First-principles data

RbAuH3 in I4/mmm was studied in HSE06+BSE, where its binding energy of the lowest Q = 0 exciton equals 0.416 eV, its lowest bright exciton energy equals 2.769 eV and its refractive index n at 589 nm with electron-hole interaction equals 2.858.